{"compound": "hydroxylated monoclinic ZrO2(-111), with 4.5 bridging OH per nm²", "system": "C atom (in C6H4N3; bonded to N and 2 C; one of 2 alike) of reacted benzotriazole (split into C6H4N3 (on Zr) and H (on O)), coverage 0.75 per nm²", "method": "r²SCAN ΔSCF on r²SCAN+rVV10 geometries", "remark": "its lab check passed, but had no case like this; other products may be lower", "core-level C 1s binding energy (from the vacuum level of the adsorbate-free surface, calibrated to one measured line) [eV]": 290.20}
{"compound": "TiN(111), with a full layer of O in the places of the next N, and H on one O in three", "system": "C atom (in a molecule with no bond to the surface; bonded to 3 H and N; one of 3 alike) of intact adsorbed NMe3, coverage 1.08 per nm²", "method": "r²SCAN ΔSCF on r²SCAN+rVV10 geometries", "remark": "its lab check passed, but had no case like this; an idealized termination; the hole is probably overscreened in this small cell; a charge-transfer final state, so the main line may lie higher", "core-level C 1s binding energy (from the Fermi level, calibrated to one measured line) [eV]": 287.68}
{"compound": "β-Si3N4(0001) with 6.0 NH2 and 6.0 NH per nm²", "system": "C atom (in C2H7GaN; bonded to 3 H and C) of the adsorbed product of the step N-GaEt2* + NH3 → N-GaEt(NH2)* + C2H6 (earlier: GaEt3 binds at N-H and loses Et as C2H6), coverage 0.67 per nm²", "method": "PBEsol ΔSCF on r²SCAN+rVV10 geometries", "remark": "its lab check passed, but had no case like this; the product may have lower forms", "core-level C 1s binding energy (from the vacuum level of the adsorbate-free surface, calibrated to one measured line) [eV]": 288.89}
{"compound": "amorphous HfO2 with 6.7 OH per nm²", "system": "C atom (bonded to 3 H and N; one of 8 alike) of intact adsorbed Sn(NMe2)4, coverage 0.84 per nm²", "method": "HSE06 ΔSCF on r²SCAN+rVV10 geometries", "remark": "its lab check passed, but had no case like this; one small patch, and a learned potential made the glass; at best metastable, as a reacted form is lower; a bond of the surface opens", "core-level C 1s binding energy (from the vacuum level of the adsorbate-free surface, calibrated to one measured line) [eV]": 290.52}